DFT results

| Formula | Symmetry | System | Method | Result |
|---|---|---|---|---|
| MnFe5Al6 | C2/m | j: 1.1, double counting: fixed, bands: r2scan, kelvin: 600 | r²SCAN+DMFT at 600 K with J = 1.1 eV and a fixed double counting | resistivity's change with a tenth of the assumed scattering rate 43 %; paramagnet's power factor at 600 K by DMFT 0.5 μW/(cm K²); paramagnet's electronic thermal conductivity at 600 K by DMFT 17.3 W/(m K) |
| Mn3Se2S4 | P3m1 | - | DFT (r2SCAN) | formation energy -0.7 eV per atom |
| Pd3PrSb2 | C2/m | - | DFT (r2SCAN) | shear modulus 33 GPa; Young's modulus 90 GPa |
| Ti4CrN5 | I4/mmm | - | DFT (r2SCAN) | formation energy -1.7 eV per atom |
| GaPdSm | Pnma | - | DFT (r2SCAN) | shear modulus 23 GPa; Young's modulus 63 GPa |
| rock-salt MnTe | Fm-3m | - | Boltzmann equation in r²SCAN+rVV10 | share of the lattice thermal conductivity that is tunnelling between modes in r2SCAN with dispersion forces at 300 K 4.16 %; mean width of the phonons, as a share of their frequency, in r2SCAN with dispersion forces at 300 K 5.0 % |
| TcIr4 | I4/m | (301) surface | DFT (r2SCAN) | work function 4.9 eV |
| Mn2RaAs2 | I4/mmm | - | DFT (r2SCAN) | density 6.62 g/cm³; energy above competing phases -194 meV/atom; cohesive energy 3.68 eV/atom |
| Ag3BO3 | R-3c | - | DFT (r2SCAN) | electronic permittivity 5.00; lowest optical vibration at Γ 34 cm⁻¹; highest vibration at Γ, with the longitudinal shift 1294 cm⁻¹ |
| PrVO4 | P21/c | - | DFT (r2SCAN) | volume 14 Å³ per atom |
| MgNa2GeO4 | Pc | - | Boltzmann equation in r²SCAN | share of the lattice thermal conductivity that is tunnelling between modes at 300 K by the Boltzmann equation in r2SCAN 5.83 %; ratio of the lattice thermal conductivity in r2SCAN at 300 K in the best direction to that in the worst 1.45; lattice thermal conductivity in r2SCAN at 300 K in the worst direction 6.23 W/(m K); mean width of the phonons, as a share of their frequency, in r2SCAN at 300 K 1.9 %; mean lattice thermal conductivity at 300 K by the Boltzmann equation in r2SCAN 7.45 W/(m K) |
| In3PdSr2 | Cm | temperature: 800 | PET-MAD, by classical dynamics at 300 K | linear thermal expansion at 300 K in dynamics under a universal potential 20.9 10⁻⁶/K |